DFT results

* Sr2P7Cl (space group C2/c): hybrid DFT (HSE06) calculated band gap Eg 2.65 eV